Computed values

At the rSCAN level, LaW8C9 (space group R3m) (far pair) shows a density of states within about 0.4 eV of the Fermi level of 0.352 states/eV per atom.

According to r2SCAN+SOC, tetragonal ScHf4In5 (space group P4/mmm) has a density of states within about 0.4 eV of the Fermi level of 0.626 states/eV per atom.

At the MACE-MPA-0 (machine-learned potential) level, triclinic SrCuO4 (space group P-1) (remark: doubtful: it relaxed to a cell whose proportions differ from the given one's by over 8%) shows a shear modulus (Hill average) of 20.65 GPa, a Young's modulus (Hill average) of 55.70 GPa, a Poisson's ratio (Hill average) of 0.349, a longitudinal speed of sound in a polycrystal of 4.589 km/s, a transverse speed of sound in a polycrystal of 2.211 km/s and an elastic Debye temperature of 306.3 K.

At the PET-OMat-S (machine-learned potential) level, neutral Y on the In site (12-fold site) in tetragonal YFeIn5 (space group P4/mmm) (28-atom cell, from the pure elements) shows a defect formation energy of 0.31 eV.

At the r2SCAN level, a substitutional P impurity at the O site (5-fold site) in orthorhombic perovskite BaPbO3 (1 in 18) shows a net spin moment of the cell of 1 μB and a largest spin moment on one atom of 0.553 μB.

At the r2SCAN+D3(BJ) level, a two-dimensional structure of triclinic Sb2S3 (space group P-1) (1 layer) shows an ionization energy of 5.74 eV.

According to r2SCAN, orthorhombic AuHg2InS4 (space group Pmn2_1) has a volume of 25.4 Å³/atom.

At the r2SCAN level, tetragonal SrZn2As2(100) (space group I4/mmm) (8.0 Å film) shows an ionization energy of 3.95 eV.